formula & system & functional & remark & result \\
\hline
glassy InGaZnO$_4$ & reaction Ga-O + H2O → Ga-OH + H-O of one molecule with one Ga-O bond, for cleavage of an individual 1.91 Å Ga–O bond chosen for a low-lying transition state, target Ga bearing 5 O, departing O shared by 2 Ga and 1 In at 104° and 105° to that bond & PBE0-D3(BJ) on r2SCAN+rVV10 geometries & a learned potential made the glass & calculated gap of the cell at Γ (before the molecule comes) 3.34 eV; calculated gap of the cell at Γ (with the molecule beside it, before it reacts) 3.43 eV; calculated gap of the cell at Γ (in the product) 3.42 eV \\
silicon-rich hydrogenated amorphous silicon nitride (SiN:H) with 13% H (modelled as Si52N56H16) & reaction Si-Si + HCl → Si-Cl + H-Si of one molecule with one Si-Si bond, at one 2.43 Å bond picked for a low transition state, with the attacked Si bonded to 1 H, 2 N and 1 Si, and the leaving Si to 3 N and 1 Si at angles of 91°, 98° and 145° to the bond & PBE0-D3(BJ) on r2SCAN+rVV10 geometries & the glass is a bond-switching model & calculated gap of the cell at Γ (before the molecule comes) 3.99 eV; calculated gap of the cell at Γ (with the molecule beside it, before it reacts) 3.97 eV; calculated gap of the cell at Γ (at the transition state) 3.62 eV; calculated gap of the cell at Γ (in the product) 4.15 eV \\
glassy La$_2$Hf$_2$O$_7$ & reaction La-O + NH3 → La-NH2 + H-O of one molecule with one La-O bond, at one typical 2.55 Å bond of the attacked LaO8 unit, leaving-group O attached to 1 Hf and 3 La, its other bonds at 101°, 111° and 115° to this one & r2SCAN+rVV10 & a learned potential made the glass; the attacked bond doesn't fully break & calculated gap of the cell at Γ (in the product) 4.03 eV \\
amorphous ZnSnO3 & reaction Zn-O + H2 → Zn-H + H-O of one molecule with one Zn-O bond, at one 2.07 Å bond picked for a low transition state, with the attacked Zn bonded to 4 O, and the leaving O to 3 Zn and 1 Sn at angles of 97°, 111° and 125° to the bond & PBE0-D3(BJ) on r2SCAN+rVV10 geometries & a learned potential made the glass & calculated gap of the cell at Γ (before the molecule comes) 3.16 eV; calculated gap of the cell at Γ (with the molecule beside it, before it reacts) 3.14 eV \\
glassy Ga$_2$O$_3$ & reaction Ga-O + HBr → Ga-Br + H-O of one molecule with one Ga-O bond, for one representative 2.01 Å Ga–O bond, attacked Ga coordinated by 6 O, leaving O by 3 Ga, at 107° and 131° to the breaking bond & PBE0-D3(BJ) on r2SCAN+rVV10 geometries & a learned potential made the glass; the molecule falls apart with no barrier & calculated gap of the cell at Γ (in the product) 4.53 eV \\
glassy As$_2$Se$_3$ & reaction Se-Se + H2 → Se-H + H-Se of one molecule with one Se-Se bond, bond length 2.37 Å at one typical site, Se under attack bonded to 1 Se and 1 As, leaving Se to 1 Se and 1 As, inclined 101° to the bond & r2SCAN+rVV10 & a learned potential made the glass & calculated gap of the cell at Γ (before the molecule comes) 1.40 eV; calculated gap of the cell at Γ (with the molecule beside it, before it reacts) 1.38 eV; calculated gap of the cell at Γ (at the transition state) 0.95 eV; calculated gap of the cell at Γ (in the product) 1.38 eV \\
amorphous SiOCN network in which 11% of the atoms are hydrogen (simulation cell Si$_{40}$O$_{40}$N$_{18}$C$_{10}$H$_{14}$) & reaction Si-O + CH3OH → Si-OCH3 + H-O of one molecule with one Si-O bond, one bond chosen as representative, 1.6 Å long, coordination 3 O + 1 C at the attacked Si and 2 Si at the leaving O, angle at that O 120° & PBE0-D3(BJ) on r2SCAN+rVV10 geometries & the glass is a bond-switching model; the attacked bond doesn't fully break & calculated gap of the cell at Γ (in the product) 6.23 eV \\
glassy Nb$_2$O$_5$ & reaction Nb-O + H2S → Nb-SH + H-O of one molecule with one Nb-O bond, one bond chosen as representative, 1.94 Å long, coordination 7 O at the attacked Nb and 2 Nb at the leaving O, angle at that O 166° & PBE0-D3(BJ) on r2SCAN+rVV10 geometries & a learned potential made the glass & calculated gap of the cell at Γ (before the molecule comes) 4.86 eV; calculated gap of the cell at Γ (with the molecule beside it, before it reacts) 4.26 eV \\
amorphous Si$_{36}$O$_{75}$H$_6$ cell representing SiO$_2$ with one OH per six silicon atoms & reaction Si-OH + CH3OH → Si-OCH3 + H2O of one molecule with one Si-OH bond, cleavage of one 1.61 Å bond chosen for a low-lying transition state, between an attacked Si bonded to 4 O and a leaving O bonded to 1 H and 1 Si with a bond angle of 121° & PBE0-D3(BJ) on r2SCAN+rVV10 geometries & the glass is a bond-switching model & calculated gap of the cell at Γ (before the molecule comes) 8.32 eV; calculated gap of the cell at Γ (with the molecule beside it, before it reacts) 6.78 eV; calculated gap of the cell at Γ (in the product) 7.56 eV \\
glassy La$_2$Si$_2$O$_7$ & reaction Si-O + H2S → Si-SH + H-O of one molecule with one Si-O bond, for cleavage of one 1.58 Å bond chosen for its low final-state energy, with attack on Si bound to 4 O and the leaving O bridging 1 Si and 2 La at 103° and 147° to the cleaved bond & PBE0-D3(BJ) on r2SCAN+rVV10 geometries & a learned potential made the glass; the molecule falls apart with no barrier; the attacked bond doesn't fully break & calculated gap of the cell at Γ (in the product) 6.07 eV \\
amorphous TiO2 & reaction Ti-O + HBr → Ti-Br + H-O of one molecule with one Ti-O bond, at one 1.92 Å bond picked for a low transition state, with the attacked Ti bonded to 5 O, and the leaving O to 3 Ti at angles of 101° and 131° to the bond & PBE0-D3(BJ) on r2SCAN+rVV10 geometries & a learned potential made the glass & calculated gap of the cell at Γ (before the molecule comes) 4.97 eV \\